Calculated properties

fluorinated β-Ga2O3(010), with 11.6 F per nm², reaction Ga* + F* + CH3SH(g) → Ga(SCH3)* + HF(g) at a top Ga atom (originally bonded to 3 F and 2 O), 1.37 nm² cell
functional: RPBE//r2SCAN+rVV10
remark: not checked against measurements; the surface is metastable, as it has a lower form
ligand-uptake reaction energy: -0.54 eV